{"formula": "orthorhombic Sc3CuO", "sg": "No. 63", "xc": "MACE-MPA-0 (machine-learned potential)", "remark": "without LO-TO splitting", "maximum zone-center phonon frequency (no LO-TO splitting) [cm-1]": 326}